First-principles data

## HfAu3 (Pmmn)
r2SCAN meta-GGA results
formation energy: -0.5 eV/atom